Computed values

Task: estimate the LDA result for Sr3SSe2 in Immm.
Answer: directionally averaged hole effective mass (harmonic mean) 0.415 m₀